Simulation summary

interfacial Mn at coincident Ir(111)/Ti(0001), most stable solute site, one solute atom every 1.02 nm², 16:13 match of surface cells, rotated 13.9°, Ti strained 2.7% and 2.7% in-plane / r2SCAN (remark: an idealized interface, with no sites tried inside the Ti; the interface's composition is only metastable; a lower structure may exist) / shortest Mn-Ir distance from the solute 2.66 Å / Bader charge of the Mn solute 0.99 e / Hirshfeld magnetic moment of the Mn solute 3.45 μB / Voronoi volume of the Mn solute 14.0 Å³